DFT results

r2SCAN+D3(BJ) gives I (space group I4/mmm) a calculated band gap of 0.00 eV. In experiments on I (phase not stated), the band gap is 1.3 eV (approximate).
DFT-r2SCAN gives Fe$_{5}$Ni$_{6}$Al (space group Immm, No. 71) ([001] axis strained uniaxially by +0.75%) a calculated band gap of 0.00 eV.
r2SCAN0 gives rhombohedral bismuth iron oxide (under +1.8% shear between [1-100] and [11-20]) a calculated band gap of 4.78 eV.
DFT-HSE06 gives Ge10SiC (space group Cm) (at 2 GPa) a calculated band gap of 0.00 eV.
DFT-HSE06 gives UAu$_{2}$ (space group P6/mmm, No. 191) (remark: not the ground state; doubtful: it relaxed to a cell whose proportions differ from the given one's by over 8%) a calculated band gap of 0.00 eV.
DFT-r2SCAN gives NaAgTa2N4 (space group P1) (at 2 GPa) a calculated band gap of 1.86 eV.
DFT-HSE06 predicts that Mn$_{5}$Fe (space group Cm, No. 8) (ε$_{biax}$ = +1.6% in the (100) plane, all other strains zero) has a calculated band gap of 0.00 eV.
DFT-r2SCAN predicts that Hg4SSe2Te (space group P2/m) (on the lattice of Pb4SSe2Te) has a calculated band gap of 0.00 eV.
HSEsol predicts that Sc$_{4}$BiSe$_{3}$ (space group Pmmm, No. 47) has a calculated band gap of 0.00 eV.
optPBE-vdW predicts that Pt$_{4}$Mn$_{5}$ (space group I4/mmm, No. 139) (lattice parameters set to Pt$_{4}$Ni$_{5}$ values) (remark: doubtful) has a calculated band gap of 0.00 eV.
rVV10 predicts that C$_{4}$N$_{5}$S$_{3}$ (space group P-1, No. 2) (under 1.5 GPa pressure) has a calculated band gap of 0.00 eV.
TASK predicts that trilithium nitride (space group P6/mmm, No. 191) (+1.2% isotropic strain within the (0001) plane) has a calculated band gap of 1.85 eV. As measured, unstrained Li3N (P6/mmm) has a band gap of 2.2 eV (300 K).